| formula | space group | theory | remark | result |
|---|---|---|---|---|
| RbK2TlCl4 | P2/m | DFT-HSE06 | - | Debye temperature Θ_D from the average sound velocity 169.8 K |
| Mg3Zn3S5Se | P3m1 | DFT-PBEsol | without LO-TO splitting | ω_max(Γ) 400 1/cm |